Simulation summary

LAK on r2SCAN geometries run on amorphous InGaZnO4, O atom (bonded to 1 In, 1 Ga and 1 Zn; 3.99 Å from the defect) at interstitial H (charge +1; as a hydroxyl; nearest metals In at 2.6 Å, Ga at 2.7 Å, Zn at 2.7 Å, Zn at 2.8 Å and Ga at 3.0 Å) (remark: such values missed their lab check; a learned potential made the glass) finished: ¹⁷O quadrupole coupling constant (C_Q) = 2.24 MHz
LAK on r2SCAN geometries run on amorphous indium gallium zinc oxide with an atomic ratio of In:Ga:Zn = 1:3:6, O atom (bonded to 4 Zn; 3.75 Å from the defect) at an O vacancy (charge +2; the missing O was bonded to 2 Ga and 2 Zn; nearest metals Zn at 2.4 Å, Ga at 2.4 Å, Zn at 2.5 Å, Ga at 3.0 Å and Zn at 3.1 Å) (remark: such values missed their lab check; a learned potential made the glass) finished: ¹⁷O quadrupole coupling constant (C_Q) = 2.20 MHz
r2SCAN meta-GGA run on amorphous In-Ga-Zn oxide (In:Ga:Zn = 1:1:2), O atom (bonded to 1 In, 1 Ga and 2 Zn; 3.34 Å from the defect) at interstitial H (charge +1; as a hydroxyl; nearest metals Ga at 2.4 Å, Zn at 2.5 Å, Zn at 2.6 Å, Zn at 2.8 Å and Ga at 2.9 Å) (remark: such values missed their lab check; a learned potential made the glass) finished: ¹⁷O quadrupole coupling constant (C_Q) = 3.15 MHz, quadrupolar asymmetry parameter ηQ = 0.83
HSE06 on r2SCAN geometries run on amorphous indium gallium zinc oxide with an atomic ratio of In:Ga:Zn = 4:2:3, O atom (bonded to 4 In; 3.74 Å from the defect) at an O vacancy holding one H (charge -1; as H on metal; the missing O was bonded to 1 In, 1 Ga and 2 Zn; nearest metals In at 1.4 Å, In at 2.1 Å, In at 2.1 Å, Zn at 3.0 Å and Ga at 3.4 Å) (remark: such values missed their lab check; a learned potential made the glass; metals trap two of the electrons, and in HSE06 such forms are almost never as stable as charge +1) finished: ¹⁷O quadrupole coupling constant (C_Q) = -1.85 MHz
LAK on r2SCAN geometries run on amorphous indium gallium zinc oxide with an atomic ratio of In:Ga:Zn = 1:3:2, O atom (bonded to 1 In, 1 Ga and 1 Zn; 3.66 Å from the defect) at interstitial H (charge +1; as a hydroxyl; nearest metals Ga at 2.4 Å, Zn at 2.5 Å, Ga at 2.9 Å, In at 3.0 Å and In at 3.0 Å) (remark: such values missed their lab check; a learned potential made the glass) finished: ¹⁷O quadrupole coupling constant (C_Q) = 4.71 MHz
LAK on r2SCAN geometries run on amorphous indium gallium oxide with an atomic In:Ga ratio of 1:5, O atom (bonded to 3 Ga; 2.74 Å from the defect) at an O vacancy holding one H (charge -1; as H on metal; the missing O was bonded to 1 In and 2 Ga; nearest metals Ga at 1.9 Å, In at 2.0 Å, Ga at 2.4 Å, Ga at 3.4 Å and Ga at 3.6 Å) (remark: such values missed their lab check; a learned potential made the glass; metals trap two of the electrons, and in HSE06 such forms are almost never as stable as charge +1) finished: ¹⁷O quadrupole coupling constant (C_Q) = 6.11 MHz
r2SCAN with semicore states run on amorphous indium gallium zinc oxide with an atomic ratio of In:Ga:Zn = 1:4:1, O atom (bonded to 2 Ga and 2 Zn at 1.93 to 2.10 Å), sample 2, generated by quenching, no defect introduced (remark: such values missed their lab check; a learned potential made the glass) finished: ¹⁷O quadrupole coupling constant (C_Q) = -2.66 MHz
LAK on r2SCAN geometries run on amorphous In-Ga-Zn oxide (In:Ga:Zn = 3:1:2), O atom (bonded to 3 In and 1 Zn at 1.93 to 2.36 Å), defect-free, quenched sample 7 (remark: such values missed their lab check; a learned potential made the glass) finished: ¹⁷O quadrupole coupling constant (C_Q) = 3.19 MHz